C12H8Hg2I4N6 (P-1), (100) surface, ending in I over H, CH, CH, C, N and Hg; r2SCAN+rVV10; tensile surface stress τ averaged over in-plane directions: 0.0 N/m
Ni2MnIn (Fm-3m), (111) surface, ending in half a plane of Mn over Ni; r²SCAN; tensile surface stress τ averaged over in-plane directions: 0.2 N/m
Sb₃O₇F (Cmmm), (100) face, top layer 2 O, then Sb₃O₃F; r²SCAN; tensile surface stress τ averaged over in-plane directions: 1.8 N/m
FeB-type NiY, (101) face, top layer Y, then Y and Ni; r²SCAN; tensile surface stress τ averaged over in-plane directions: 1.7 N/m
AlTiRh₂ (I4/mmm), (112) face, top layer AlTiRh2, then AlTiRh2; r²SCAN; tensile surface stress τ averaged over in-plane directions: 2.3 N/m
CdTe (P6₄22), (101̄2) face, top layer CdTe, then CdTe and CdTe; r2SCAN+rVV10; tensile surface stress τ averaged over in-plane directions: 0.6 N/m
In₄Sr (I4/mmm), (112) face, top layer In, then SrIn₂; r²SCAN; tensile surface stress τ averaged over in-plane directions: 1.7 N/m
trirutile VTa₂O₆, (001) face, top layer a half-occupied layer of VO₂, then TaO₂; r2SCAN+U; tensile surface stress τ averaged over in-plane directions: -1.4 N/m
TlMo3Se3 (P63/m), (11-20) surface, ending in Se (out of MoSe) over Se, Mo (out of MoSe) and Se; r²SCAN; tensile surface stress τ averaged over in-plane directions: 0.1 N/m
Pr₅B₂C₅ (P4/ncc), (101) face, top layer C, then 2 Pr; r²SCAN; tensile surface stress τ averaged over in-plane directions: 0.1 N/m
Heusler SnMnNi₂, (111) face, top layer a half-occupied layer of Mn, then Ni; r²SCAN; tensile surface stress τ averaged over in-plane directions: 0.4 N/m
Ba3Hf2S7 (I4/mmm), (101) surface, ending in half a plane of S over HfS, S and Ba; r2SCAN+rVV10; tensile surface stress τ averaged over in-plane directions: 0.8 N/m
Ga₂Sr₃O₆ (I4/mmm), (001) face, top layer O, then Sr; r²SCAN; tensile surface stress τ averaged over in-plane directions: 1.6 N/m
ZnNiCaSi₂ (I4̄m2), (112) face, top layer Si, then CaNiZn; r²SCAN; tensile surface stress τ averaged over in-plane directions: 0.4 N/m
antiperovskite NiMn₃N, (110) face, top layer a half-occupied layer of Mn, then MnNiN; r²SCAN; tensile surface stress τ averaged over in-plane directions: 2.0 N/m
Pd₁₃B₂ (P1̄), (2̄12) face, top layer Pd₁₃B₂, then Pd₁₃B₂; r²SCAN; tensile surface stress τ averaged over in-plane directions: 2.4 N/m
YbS2 (P-1), (10-2) surface, ending in 7 S over S; r²SCAN; tensile surface stress τ averaged over in-plane directions: 1.6 N/m
GaCa₂GeP (P2₁/m), (101̄) face, top layer Ge, then Ca; r2SCAN+rVV10; tensile surface stress τ averaged over in-plane directions: -1.2 N/m
Co₂BaGe₂ (I4/mmm), (101) face, top layer Ge, then Co; r²SCAN; tensile surface stress τ averaged over in-plane directions: -0.1 N/m
pyrite CuS₂, (210) face, top layer a half-occupied layer of S, then a half-occupied layer of Cu, a half-occupied layer of S and S; r²SCAN; tensile surface stress τ averaged over in-plane directions: 1.2 N/m
La₃CaO₄Se₃ (Amm2), (010) face, top layer La3CaO4Se3, then La3CaO4Se3; r²SCAN; tensile surface stress τ averaged over in-plane directions: -0.7 N/m
SrSbAs (P2₁/m), (102̄) face, top layer Sb, then Sr; r2SCAN+rVV10; tensile surface stress τ averaged over in-plane directions: 0.4 N/m
BeCdTe₂ (Pmc2₁), (010) face, top layer Cd, then Te; r2SCAN+rVV10; tensile surface stress τ averaged over in-plane directions: 0.1 N/m
BiSb3S6 (P21/m), (001) surface, ending in S over S and Sb; r2SCAN+rVV10; tensile surface stress τ averaged over in-plane directions: 0.1 N/m